Relaxed structures from a DFT study of the reaction Ti(C6H6)2* → Ti(C6H6)* + C6H6* on Si-terminated C54-TiSi2(111) precovered with 3.9 N(CH3)2 per nm²

They can include metastable forms and reference structures, such as a clean host or a free molecule. Learned potentials proposed many of the starting structures, and made any amorphous part.

A slab (C14H42N7Si64Ti32), relaxed in rev-vdW-DF2 with the first 40 atoms held:
159
Lattice="13.9682 0 0 -5.9337 13.0041 0 0 0 27.5" pbc="T T F"
Si 10.981 0.555 6
Si 1.509 2.181 6
Si 6.006 3.806 6
Si 10.502 5.432 6
Si 1.03 7.057 6
Si 5.526 8.683 6
Si -3.946 10.308 6
Si 0.551 11.934 6
Si 8.08 1.548 6.934
Si -1.392 3.174 6.934
Si 3.104 4.799 6.934
Si 7.601 6.425 6.934
Si -1.871 8.05 6.934
Si 2.625 9.676 6.934
Si 7.122 11.301 6.934
Si -2.35 12.927 6.934
Ti 13.449 0.798 7.256
Ti 3.977 2.423 7.256
Ti 8.473 4.049 7.256
Ti -0.999 5.674 7.256
Ti 3.498 7.3 7.256
Ti 7.994 8.925 7.256
Ti -1.478 10.551 7.256
Ti 3.019 12.176 7.256
Ti 6.051 0.165 8.19
Ti 10.548 1.791 8.19
Ti 1.076 3.416 8.19
Ti 5.572 5.042 8.19
Ti 10.068 6.667 8.19
Ti 0.597 8.293 8.19
Ti 5.093 9.918 8.19
Ti -4.379 11.544 8.19
Si 1.948 1.04 8.512
Si 6.445 2.666 8.512
Si 10.941 4.291 8.512
Si 1.469 5.917 8.512
Si 5.965 7.542 8.512
Si -3.506 9.168 8.512
Si 0.99 10.793 8.512
Si 5.486 12.419 8.512
Si 8.489 0.457 9.448
Si 3.537 3.7 9.443
Si 3.042 8.591 9.446
Si -1.948 11.822 9.447
Si 13.002 2.069 9.454
Si 8.013 5.336 9.458
Si -1.464 6.94 9.45
Si 7.545 10.205 9.454
Si 4.342 1.277 9.719
Si 8.838 2.919 9.711
Si -0.631 4.545 9.707
Si 3.859 6.178 9.739
Si 8.366 7.788 9.737
Si -1.121 9.411 9.705
Si 3.381 11.065 9.736
Si 7.889 12.669 9.75
Si 10.942 0.68 10.572
Si 1.45 2.281 10.568
Si 5.941 3.931 10.57
Si 10.408 5.537 10.56
Si 1.001 7.166 10.588
Si 5.464 8.791 10.564
Si -4.02 10.417 10.593
Si 0.5 12.066 10.598
Ti 6.819 1.556 11.124
Ti 11.331 3.164 11.102
Ti 1.851 4.755 11.086
Ti 1.362 9.662 11.115
Ti 5.863 11.271 11.148
Ti 6.329 6.421 11.189
Ti -3.128 8.025 11.163
Ti -3.609 12.917 11.167
Ti 3.942 2.484 11.882
Ti 8.371 4.137 11.876
Ti -1.103 5.691 11.897
Ti 7.925 9.015 11.889
Ti -1.587 10.573 11.885
Ti 13.376 0.854 11.986
Ti 3.391 7.342 12.002
Ti 2.91 12.258 11.998
Si 4.795 0.11 12.217
Si 9.299 1.796 12.196
Si -0.112 3.343 12.223
Si 4.316 4.957 12.178
Si -0.649 8.203 12.186
Si 3.851 9.839 12.179
Si 8.374 11.466 12.236
Si 8.723 6.675 12.273
Si 11.026 0.163 12.909
Si 10.587 5.281 12.928
Si 1.039 6.527 12.919
Si 0.591 11.477 12.952
Si 1.639 1.837 13.084
Si 6.153 3.615 13.144
Si 5.606 8.383 13.076
Si -3.79 9.992 13.17
N 12.27 0.732 14.095
H 6.778 1.087 14.117
N 2.301 6.991 14.124
N 1.845 12.214 14.072
H 11.528 2.723 14.17
H 2.886 4.968 14.419
H 1.53 8.939 14.361
H 6.938 11.747 14.543
H 6.657 6.319 14.649
H 2.962 10.485 14.568
H -3.102 12.762 14.563
C 7.394 0.451 14.761
N 1.907 1.632 14.824
C 11.967 1.971 14.836
N 5.891 8.268 14.82
N 6.2 3.537 14.898
N -3.716 9.816 14.908
H 8.304 1.011 15.037
H 8.246 4.022 14.993
C 2.824 5.908 14.981
C 1.975 8.144 14.972
H -1.625 10.014 14.952
C 2.564 11.382 15.047
C 6.854 12.724 15.038
H 4.189 2.984 15.075
H 8.194 9.529 15.118
H 5.142 10.18 15.244
H -1.078 2.384 15.267
H 3.833 6.172 15.336
H 13.788 0.02 15.386
C 2.57 0.461 15.368
H 0.98 3.443 15.353
C 6.47 7.081 15.419
H 3.416 11.962 15.446
H 2.889 8.518 15.455
C -2.469 9.868 15.645
H 6.823 0.219 15.681
H 11.254 1.764 15.658
C 5.061 3.187 15.715
C 7.407 3.777 15.665
C 9.091 9.626 15.746
C 1.492 2.591 15.826
H 1.252 7.859 15.76
C 5.53 9.297 15.77
H 3.496 0.73 15.912
H 2.163 5.757 15.856
H 7.424 7.302 15.931
H 1.91 11.094 15.895
H 6.184 12.628 15.914
H -4.024 12.933 16.083
H 5.782 6.645 16.172
H -2.297 8.927 16.206
H 5.261 2.279 16.32
H 7.691 2.888 16.263
H 2.353 2.983 16.402
H 4.8 4.001 16.424
H 7.276 4.617 16.374
H 9.188 8.707 16.358
H 6.398 9.615 16.38
H 8.946 10.475 16.446
H -2.464 10.702 16.376
H 4.755 8.942 16.48
H 0.798 2.13 16.559
